HSE06 run on Y2Ge (space group R-3m) finished: D(E) averaged from about 0.2 eV below to about 0.2 eV above E_F = 0.504 states/eV per atom, mean carrier speed at the Fermi energy = 3.461 10⁵ m/s
vdW-DF-C09 run on SrLaAg₂Ga₂ (space group No. 164), +2.4% uniaxial strain along [11-20], other dimensions held (remark: doubtful: it relaxed to a cell whose proportions differ from the given one's by over 8%) finished: D(E) averaged from about 0.2 eV below to about 0.2 eV above E_F = 0.793 states/eV per atom, E_strain = 4.500 meV per atom, applied uniaxial stress (σ > 0 for tension) = 2.459 GPa